DFT results

reaction Ti(CH₃CH(CH₃)O)3* → Ti(CH₃CH(CH₃)O)2* + CH₃CH(CH₃)O* on Si/Ti-terminated Ti₅Si₃(0001) / rev-vdW-DF2 (remark: the program warned about an electronic state) / Ti-O distance in the transition state (breaking bond) 3.73 Å / magnitude of the transition state's imaginary frequency (rigid slab) 26 cm-1 / net Bader charge on the adsorbate in the transition state -0.65 e / zero-point correction to the forward barrier -0.05 eV